Compound; System; Theory; Remark; Quadrupole coupling C_Q of ¹¹⁵In [MHz]
amorphous 10:1:1 indium-gallium-zinc oxide; "In atom (bonded to 5 O; 3.42 Å from the defect) at an O vacancy (charge +2; the missing O was bonded to 3 In; nearest metals In at 1.7 Å, In at 2.3 Å, In at 2.4 Å, In at 3.1 Å and In at 3.3 Å)"; HSE06 on r2SCAN geometries; "such values missed their lab check, which had only other elements; a learned potential made the glass; includes a lasting rearrangement of the glass"; 139